First-principles data

[r2SCAN+U] SrNiCo₂O₆ [#63], temperature: 300: lattice thermal conductivity along c at 300 K by the Boltzmann equation in r2SCAN+U = 7.49 W/(m K)
[DFT-r2SCAN] LaN (lanthanum nitride) [#160]: density = 6.77 g/cm³, energy above competing phases = -199 meV/atom, cohesive energy = 5.89 eV/atom [measured: LaN (Fm-3m): density 6.813 g/cm³ (X-ray), cohesive energy 1205 kJ/mol (heats of formation)]
[r2SCAN+U] MnFeF₅ [#15]: bulk modulus = 83 GPa
[r2SCAN+U, an upper bound] LiFeTi₂O₆ [#146]: depth of the polar well = 42.4 meV per atom, barrier to reversing the polarisation = 85.1 meV per atom
[Boltzmann equation in PET-MAD, on a structure that the potential relaxed and DFT didn't, with Pt's mass set to 106.4] Y₂Pt₂O₇ [#227], temperature: 300, grain: 50, mass of: Pt, mass: 106.4: share of the lattice thermal conductivity that is tunnelling between modes at 300 K by the Boltzmann equation in a learned potential, with one element's mass changed = 2.76 %, share of the heat-carrying phonons' scattering that is by four-phonon collisions at 300 K by the Boltzmann equation in a learned potential, with one element's mass changed = 5.0 %, free path beyond which half of the heat is carried at 300 K by the Boltzmann equation in a learned potential, with one element's mass changed = 170.5 nm, lattice thermal conductivity along a at 300 K by the Boltzmann equation in a learned potential, with one element's mass changed = 19.16 W/(m K), lattice thermal conductivity along b at 300 K by the Boltzmann equation in a learned potential, with one element's mass changed = 19.16 W/(m K), lattice thermal conductivity along c at 300 K by the Boltzmann equation in a learned potential, with one element's mass changed = 19.16 W/(m K)
[DFT-HSE06] SrBi₄Nb₂O₁₁Te [#26]: calculated band gap = 0.95 eV
[DFT-r2SCAN] KGa2F6 [F-43m]: magnetic moment = 0.00 μB/atom
[DFT-r2SCAN] Y₄MnGa₁₂ [#229]: volume = 18.5 Å³/atom
[r2SCAN+U+rVV10] 2H-barium nickelate [#194]: hole mass in the lightest direction = 2.78 mₑ, hole mass in the heaviest direction = 4.45 mₑ, distance from the holes' edge to the other spin's = 0.00 eV, holes' distance to the next band at their edge = 0.00 eV
[r2SCAN+rVV10] W₅Mo (112) [#65]: work function = 4.72 eV
[DFT-PBEsol] CaCu₂Au₃ [#191]: magnetic moment = 0.00 μB/atom
[DFT-HSE06] GaSiCN [#156]: volume = 10.7 Å³/atom